Computed values

amorphous Si3N4 with 4.3 × 10¹⁴ F/cm² and 4.3 × 10¹⁴ NH/cm², reaction Ru(dmbd)(CO)3 → RuC9H10O3* (in which the surface's Si-N bond parts; Ru(dmbd)(CO)3 = tricarbonyl(2,3-dimethylbutadiene)ruthenium), 1.16 nm² cell, gas at 10 Pa
functional: transition-state theory on r2SCAN+rVV10
remark: this method missed its lab check on sticking probabilities; its edge-sharing tetrahedra may be unusually reactive; one patch of a glass that a learned potential made; the slab has a lower form; with estimated vibrations
log10 of the prefactor of the reaction from the adsorbed state in s⁻¹ (250 °C): 11.4
log10 of the rate constant of the reaction from the adsorbed state in s⁻¹ (250 °C): -8.0